| compound | symmetry | case | functional | remark | result |
|---|---|---|---|---|---|
| gas-phase reaction Hf(OiPr)4 + H2S → Hf(OiPr)3(SH) + iPrOH | - | - | transition-state theory on r2SCAN-D4//PBE0-D3(BJ) | not checked against measurements; the saddle lies below the separated products; the barrier from the reactants' complex may be much higher | log10 of the rate per molecule in s⁻¹ under 100 Pa of the co-reactant (200 °C) 1.1; log10 of the rate per molecule in s⁻¹ under 100 Pa of the co-reactant (300 °C) 1.1; log10 of the rate per molecule in s⁻¹ under 100 Pa of the co-reactant (400 °C) 1.1 |
| wurtzite GaN | P6_3mc | interstitial W atom, spin-polarized, total moment 0 μB at charge state +6 and 1 μB at charge state +5, not the lowest-energy structure but a metastable one at charge state +5 | r²SCAN | the same atoms are lower as another defect; an unsure charge correction; one charge would lose its carrier to a band | mass-weighted displacement ΔQ between the charge states (+6/+5) 2.79 amu^½ Å; largest displacement of an atom between the charge states (+6/+5) 0.16 Å |